GGA-PBEsol run on Au2Na [Fd-3m] finished: calculated density = 11.49 g/cm³, mean NN distance = 2.932 Å, cell parameter a = 7.841 Å, average Na-site bond length (16 nearest neighbors) = 3.287 Å; vs experimental value: a = 7.81 Å (Cu2Mg type (C15))
r²SCAN run on LaLuY2O6 [Pm], -3% uniaxial strain along [010], other dimensions held finished: mean NN distance = 2.244 Å, min. O–1NN distance = 2.148 Å, longest O–neighbour distance in the first coordination sphere = 3.027 Å
MACE-MPA-0 (machine-learned potential) run on MgCu3O4 [P-43m] finished: Voigt–Reuss–Hill shear modulus = 15.66 GPa, Hill Young's modulus EH = 45.03 GPa, elastic modulus C11 = 126.2 GPa, elastic modulus C12 = 118.5 GPa, elastic modulus C44 = 35.77 GPa
r²SCAN run on CsBaMnO3 [Cmce] finished: highest spin moment of any atom = 3.630 μ_B